Within DD-PBE0 on HSE06 geometries, a complex of substitutional boron and manganese in an interstitial position in diamond cubic Si (charge 0, spin 2, about Cs symmetry, nucleus: Si with 4 Si at 2.35 to 2.42 Å and 1 Mn at 2.81 Å, 2.81 Å from the atom with the most spin, mean of 2 alike) (remark: the isotropic part lacks core polarization) is found to have a ²⁹Si a_iso of -4.61 MHz and an A_dip(²⁹Si) (A∥ = A_iso + 2A_dip) of 0.28 MHz.